Crystal  Space group  System  Method  Remark  Result
diamond cubic Si  Fd-3m  In on Si's site next to interstitial Co, charge 0, spin 1, about C3v symmetry, nucleus: Si with 3 Si at 2.33 to 2.34 Å, 1 In at 2.59 Å and 1 Co at 2.80 Å, 2.8 Å from the atom with the most spin, mean of 3 alike  HSE  the isotropic part lacks core polarization  principal ²⁹Si hyperfine value (smallest in size) -14.4 MHz; principal ²⁹Si hyperfine value (middle in size) -14.6 MHz; principal ²⁹Si hyperfine value (largest in size) -16.8 MHz
reaction Ru(C6H6)(tmm)* → Ru(CH2C(CH)CH2)(C6H6)* + H* on Ru(0001) precovered with 7.5 NH per nm²  -  1.59 nm² cell, tmm: trimethylenemethane  harmonic transition-state theory on optB88-vdW//rev-vdW-DF2  the same calculation in rev-vdW-DF2 missed its lab check on clean surfaces' barriers; the layer has a lower arrangement that the search missed; may be too fast, as any rise to the separated fragments isn't counted  log10 of the forward rate constant in s⁻¹ (200 °C) 6.1; log10 of the forward rate constant in s⁻¹ (300 °C) 7.2; log10 of the forward rate constant in s⁻¹ (400 °C) 8.0
surface reaction CH2CCHC_ads → CH2C_ads + CHC_ads on Ir(111) with a C precoverage of 3.9 × 10¹⁴ atoms/cm²  -  lateral cell area: 1.03 nm²  rev-vdW-DF2  this method missed its lab check on clean surfaces' barriers; the layer rearranges into a higher form than its reference, and a lower one may exist; the search may have missed a lower arrangement of the layer  activation barrier from the adsorbed reactant 1.63 eV; reverse activation barrier from the separately adsorbed products 1.01 eV; energy of the transition state less that on the clean surface, both relative to the gas 1.03 eV
a CuInP2S6-type monolayer of CuGaP2S6  -  uniform polarization reversal at fixed lattice  DFT-LDA  not checked against measurements  switching barrier 165.51 meV per 10-atom cell